DFT results

Calculations on wz-GaN with a cation-site La concentration of 33.3% ((0001) film at -3% biaxial strain, one quasi-random Ga32La16N48 cell) with HSE06 on r²SCAN+rVV10 geometries (remark: this method missed its lab check) yield a calculated band gap Eg (counting any defect levels) of 2.38 eV.

Calculations on wurtzite GaN with Sc on 50% of the cation sites ((0001) film at -1% biaxial strain, one quasi-random Ga24Sc24N48 cell, lowest unconstrained path found for polarization reversal in 48 formula units) with HSE06 on r²SCAN+rVV10 geometries yield a calculated band gap Eg (at the transition state) of 3.69 eV.

Calculations on dual cation-doped m-ZrO2 (P21/c) with La on 12.5% and Ce on 6.25% of cation sites and charge-compensating vacancies on 3.12% of O sites (stress-free, one quasi-random Zr26La4Ce2O62 cell) with HSE06 on r²SCAN+rVV10 geometries (remark: not checked against measurements) yield a calculated band gap Eg (counting any defect levels) of 3.80 eV.

Calculations on wz-AlN with a cation-site Ga concentration of 83.3% (stress-free, one quasi-random Ga40Al8N48 cell) with DFT-PBEsol (remark: the same calculation in HSE06 missed its lab check) yield a calculated band gap Eg (counting any defect levels) of 2.23 eV.

Calculations on (Al, Ge)-codoped Hf0.5Zr0.5O2 in the antipolar Pbca structure (12.5% and 6.25% cation substitution, respectively, with compensating vacancies at 3.12% of O sites) (stress-free, one quasi-random Hf13Zr13Al4Ge2O62 cell) with HSE06 on r²SCAN+rVV10 geometries (remark: not checked against measurements) yield a calculated band gap Eg (counting any defect levels) of 5.05 eV.

With HSE06 on r²SCAN+rVV10 geometries, we obtain for magnesium and tantalum co-doped AlN, hexagonal BN-like polymorph with planarity enforced, 16.7% and 8.33% of cation sites respectively (clamped to the wurtzite phase's (0001) plane at +1% biaxial strain, one quasi-random Al36Mg8Ta4N48 cell) (remark: this method missed its lab check) a calculated band gap Eg (counting any defect levels) of 1.52 eV.

Calculations on anatase-type TiO2 with Sn occupying 4 of the Ti sites in 8 formula units (one quasi-random cell, stress-free, space group P2221) with DD-PBE0 on r²SCAN+rVV10 geometries (remark: not checked against measurements) yield a calculated band gap Eg of 4.06 eV.

With DFT-PBEsol, we obtain for HfO2 in the tetragonal P42/nmc structure with Mg replacing 3.12% of the cations, charge-balanced by vacancies on 1.56% of the O sites (clamped to the polar phase's (001) plane at -2% biaxial strain, in its own lowest orientation, one quasi-random Hf31MgO63 cell) (remark: not checked against measurements; the tetragonal cell is distorted, and is tetragonal only on average) a calculated band gap Eg (counting any defect levels) of 4.31 eV.

With DFT (LDA), we obtain for wurtzite Al0.67Sc0.33N with 8.33% Ti on the cation sublattice and 8.33% C on the anion sublattice (stress-free, one quasi-random Al28Sc16Ti4C4N44 cell) (remark: the same calculation in HSE06 missed its lab check) a calculated band gap Eg (counting any defect levels) of 2.26 eV.

Calculations on ZrO2 in the tetragonal P42/nmc structure with Y replacing 6.25% of the cations, charge-balanced by vacancies on 1.56% of the O sites (clamped to the polar phase's (111) plane at +2% biaxial strain, in its own lowest orientation, one quasi-random Zr30Y2O63 cell) with HSE06 on r²SCAN+rVV10 geometries (remark: not checked against measurements; the tetragonal cell is distorted, and is tetragonal only on average) yield a calculated band gap Eg (counting any defect levels) of 5.61 eV.

With HSE06 on r²SCAN+rVV10 geometries, we obtain for Mg-doped polar orthorhombic ZrO2 (Pca2₁) with Mg on 3.12% of cation sites and charge-compensating vacancies on 1.56% of O sites ((001) film at -2% biaxial strain, one quasi-random Zr31MgO63 cell, lowest unconstrained path found for polarization reversal in 32 formula units) a calculated band gap Eg (at the transition state) of 5.18 eV.

Calculations on rutile TiO2 with 1 Sn for Ti in 8 formula units ((101) film clamped to the lattice of MoO2, space group P1) with HSE06 on r²SCAN+rVV10 geometries (remark: not checked against measurements; for one orientation of the dopants) yield a calculated band gap Eg of 3.73 eV.

Calculations on wurtzite AlN co-doped with Ca (12.5% of cation sites) and Si (12.5% of cation sites) (stress-free, one quasi-random Al36Ca6Si6N48 cell) with DFT-PBEsol (remark: the same calculation in HSE06 missed its lab check) yield a calculated band gap Eg (counting any defect levels) of 2.42 eV.

With DFT (LDA), we obtain for dual cation-doped m-HfO2 (P21/c) with Y on 12.5% and Ge on 6.25% of cation sites and charge-compensating vacancies on 3.12% of O sites (stress-free, one quasi-random Hf26Y4Ge2O62 cell) (remark: not checked against measurements) a calculated band gap Eg (counting any defect levels) of 3.60 eV.

With DFT (LDA), we obtain for Sc-doped layered hexagonal GaN (33.3% of cation sites, layers held flat) (clamped to the wurtzite phase's (0001) plane at +3% biaxial strain, one quasi-random Ga32Sc16N48 cell) (remark: the same calculation in HSE06 missed its lab check) a calculated band gap Eg (counting any defect levels) of 1.92 eV.

Calculations on P42/nmc-phase ZrO2 (tetragonal) (clamped to the polar phase's (111) plane at +2% biaxial strain, in its own lowest orientation) with DFT (LDA) (remark: not checked against measurements) yield a calculated band gap Eg of 3.98 eV.

With optB86b-vdW, we obtain for a 5-layer stack of WSe2 in AbA BcB CaC AbA CaC stacking (sites lettered from the bottom, anions in capitals) (remark: not checked against measurements) a calculated band gap Eg of 1.06 eV.

With DFT-HSE06, we obtain for wurtzite AlN co-doped with Zn (12.5% of cation sites) and Mo (4.17% of cation sites) (stress-free, one quasi-random Al40Zn6Mo2N48 cell) (remark: this method missed its lab check) a calculated band gap Eg (counting any defect levels) of 1.64 eV.

With HSE06 on r²SCAN+rVV10 geometries, we obtain for wurtzite GaN with Sc on 45.8% of the cation sites (stress-free, one quasi-random Ga26Sc22N48 cell, uniform polarization reversal through the layered hexagonal structure) a calculated band gap Eg (at the transition state) of 2.77 eV.

With DFT-HSE06, we obtain for ZrO2:Al,Ta (6.25 and 6.25 cat%, respectively) in the monoclinic P21/c phase (stress-free, one quasi-random Zr28Al2Ta2O64 cell) (remark: not checked against measurements) a calculated band gap Eg (counting any defect levels) of 5.22 eV.

With r²SCAN+rVV10, we obtain for wurtzite GaN doped with Be on 18.8% of cation sites and charge-compensated by vacancies on 6.25% of the N sites (stress-free, one quasi-random Ga39Be9N45 cell) (remark: the same calculation in HSE06 missed its lab check) a calculated band gap Eg (counting any defect levels) of 1.47 eV.

With DFT-HSE06, we obtain for polar orthorhombic (Pca21) Hf0.5Zr0.5O2 with Ga on 3.12% of the cation sites and Ta on 3.12% of the cation sites (stress-free, one quasi-random Hf15Zr15GaTaO64 cell) (remark: not checked against measurements) a calculated band gap Eg (counting any defect levels) of 5.37 eV.

Calculations on wurtzite AlN ((0001) film at -3% biaxial strain) with r²SCAN+rVV10 (remark: the same calculation in HSE06 missed its lab check) yield a calculated band gap Eg of 5.31 eV.

Calculations on rutile TiO2 with 1 Hf for Ti in 8 formula units (stress-free, space group C2/m) with HSE06 on r²SCAN+rVV10 geometries (remark: not checked against measurements) yield a calculated band gap Eg of 3.54 eV.